The reaction O-H* + GaMe3 → O-GaMe2* + CH4 (first ligand exchange) on non-crystalline SiO2 bearing 4.1 surface OH groups per nm² (lateral cell size 1.45 nm²) was studied in r²SCAN+rVV10 (remark: this method missed its lab check on barriers; one patch of a glass that a learned potential made), where its intrinsic activation energy (adsorbed state to transition state) equals 0.36 eV, its ΔETS (vs. separated reactants) equals -0.45 eV, its reverse barrier from the adsorbed products equals 1.35 eV and its overall activation energy (maximum energy increase from any state to any later state, including desorption) equals 0.36 eV.